r²SCAN run on Li2 Ra1 Se4 Sn1 (space group I-42m) finished: volume = 28.4 Å³/atom